Simulation summary

| Formula | Space group | System | Method | Result | observed |
|---|---|---|---|---|---|
| trigonal ScCu₂InO₄ | #164 | (0001) in-plane biaxial strain of +2% | HSE06 | computed minimum direct band gap 3.003 eV | - |
| rhombohedral GaP | #166 | - | PET-OMat-S+D3(BJ) (machine-learned potential) | E_f -0.27 eV/atom | GaP (cubic, F-43m): formation enthalpy = -102 kJ/mol |
| SnSe | - | 2D sheet, biaxially strained in plane by +1.2% | PBE | ⟨d_NN⟩ 2.718 angstrom; thickness between the outermost atoms 2.748 angstrom; d_min(Sn–first shell) 2.718 angstrom; maximum first-shell bond length around tin 3.318 angstrom | - |
| ZrPtSi2 | Pmn21 | +1.2% biaxial strain in the (010) plane | PBE | maximum first-shell bond length around zirconium 3.576 angstrom; out-of-plane strain normal to (010) -1.230 % | - |